DFT results

| formula | space group | case | theory | work function [eV] |
|---|---|---|---|---|
| HfPdSi | Pnma | (001) face, film thickness 11.3 Å | LDA | 4.12 |